{"formula": "Mn2STe", "sg": "Cm", "xc": "DFT-PBE", "density [g/cm3]": 4.168, "mean distance to the closest neighbouring atom [Å]": 2.518, "a [Å]": 15.56, "lattice parameter b [Å]": 4.233, "lattice parameter c [Å]": 7.372, "β angle of the conventional unit cell [deg]": 117.8}
{"formula": "Gd2Au2GaP", "sg": "P-6m2", "xc": "DFT-PBEsol", "mean atomic volume [Å3/atom]": 20.5}
{"formula": "NaBrF", "sg": "I4/mmm", "case": "at 4.5 GPa", "xc": "DFT (LDA)", "a [Å]": 3.285, "lattice parameter c [Å]": 17.94, "density [g/cm3]": 4.183, "mean distance to the closest neighbouring atom [Å]": 2.223, "shortest Br–X distance (X in the first shell) [Å]": 2.324, "largest Br–ligand distance in the first coordination shell [Å]": 2.361}
{"formula": "PbSeO3", "case": "isolated sheet, biaxial in-plane strain ε = +3%", "xc": "DFT-PBEsol", "mean distance to the closest neighbouring atom [Å]": 1.833, "distance between the outermost atomic planes [Å]": 2.395, "shortest Pb–X distance (X in the first shell) [Å]": 2.318, "largest Pb–ligand distance in the first coordination shell [Å]": 2.659}